DFT results

Crystal & Space group & Theory & Surface formation energy [J/m^2] \\
\hline
ordered GaSe$_{0.5}$S$_{0.5}$ (11$\bar{2}$0) surface & R3m, rhombohedral & r2SCAN+rVV10 & 0.88 \\